Calculated properties

crystal & space group & functional & remark & result \\
\hline
ZrCuCsBr$_{6}$ & #5 & r2SCAN+rVV10 & - & electron effective mass 3.90 m0 \\
IrRu$_{4}$Co & #38 & r2SCAN & - & 44 component of the elastic stiffness tensor in Voigt notation 179 GPa; 55 component of the elastic stiffness tensor in Voigt notation 132 GPa; 66 component of the elastic stiffness tensor in Voigt notation 150 GPa \\
Bi$_{5}$Ba$_{8}$Te & #82 & r2SCAN+rVV10 & - & average Bader charge of Ba 1.25 e; average Bader charge of Bi -1.71 e; average Bader charge of Te -1.45 e \\
Sc5Sn2Bi2 & Cmce & r2SCAN & - & ρλ product along the least favorable axis 84.2 ×10⁻¹⁶ Ω m²; degree of spin polarization of the current 14 % \\
PtFe$_{2}$Ge & #123 & r2SCAN & metallic, and in good metals electrons carry most of the heat & bulk-to-shear modulus ratio 3.61; longitudinal speed of sound 4.48 km s⁻¹; transverse wave speed c$_{T}$ 2.02 km s⁻¹; average sound velocity 2.27 km s⁻¹; Debye characteristic temperature 284 K; minimum lattice thermal conductivity 0.83 W/m·K \\
Ba2Zn2SnGe & P-6m2 & r2SCAN & - & bulk modulus 42 GPa \\
Ta$_{2}$PbCs$_{2}$O$_{7}$ & #44 & r2SCAN with spin–orbit coupling & - & hole-band spin splitting 6 meV; spin-splitting parameter α of the valence band 0.14 eV Å; energy separation of the spin-split conduction bands 54 meV; SOC-induced spin-splitting parameter α (conduction band) 0.51 eV Å \\
Ba2SrIrO6 & Fm-3m & r2SCAN & - & energy above the hull (EAH) 10 meV per atom; cohesive energy E$_{c}$ 5.31 eV/atom; ρ$_{calc}$ 6.87 g/cm³; SOC-corrected formation energy -2.309 eV/atom \\
Sr3Ga2ZrO8 & P-3m1 & r2SCAN & - & energy above the hull (EAH) 79 meV per atom; cohesive energy E$_{c}$ 5.69 eV/atom; ρ$_{calc}$ 5.11 g/cm³ \\
CoVZr & #74 & r2SCAN & - & net magnetic moment μ 0.00 μB per atom \\
CrSiAsO & #26 & r2SCAN & - & heat of formation -0.91 eV/atom \\
CuNiBa$_{2}$ & #160 & r2SCAN+rVV10 & - & bulk modulus 18 GPa \\